Simulation summary

YScS₃ [Cmcm] by optPBE-vdW => ΔHf -2.2 eV/atom
IrCoGe₂ [Fm3̄m] by SCAN+rVV10 (remark: doubtful: it includes the strain energy of another functional's geometry) => ΔHf -0.1 eV/atom
YWN₃ [Pmc2₁] by HSE06 => ΔHf -1.0 eV/atom
CdSbSe₂I [C2/m] by rev-vdW-DF2 (remark: doubtful: it includes the strain energy of another functional's geometry) => ΔHf -0.5 eV/atom
LaLuNi2Sn [Cmmm] by PBEsol => ΔHf -0.6 eV/atom
Ag2PdO2 [C2/m] by mBEEF (remark: doubtful: it includes the strain energy of another functional's geometry) => ΔHf -0.4 eV/atom
TiNiCo₆ [Fm3̄m] by LDA (remark: doubtful: it includes the strain energy of another functional's geometry) => ΔHf -0.1 eV/atom
Mg2NiBr6 [C2/m], sheet, 1 layer by r2SCAN+D3(BJ) => ΔHf -1.5 eV/atom
MnPdNi₆ [P6̄m2] by r²SCAN => ΔHf -0.1 eV/atom
ZrCr₂Al₄ [I4/mmm] by LDA (remark: doubtful: it includes the strain energy of another functional's geometry) => ΔHf -0.2 eV/atom
HgZn₂SSe₂ [Cm] by WC => ΔHf -0.5 eV/atom
BaGa₂Si₂ [Cmcm] by r²SCAN => ΔHf -0.4 eV/atom
Ir₄Pt₄Cu₃Ni₃ [P1] by r²SCAN => ΔHf 0.0 eV/atom
Ni₃Cu₃Al₂ [P3m1] by LDA (remark: doubtful: it includes the strain energy of another functional's geometry) => ΔHf 0.0 eV/atom
Fe₇Si [I4/mmm] by HSE06 (remark: doubtful: it includes the strain energy of another functional's geometry) => ΔHf 0.0 eV/atom
Ti₂IrRh₅ [I4/mmm] by PBEsol => ΔHf -0.7 eV/atom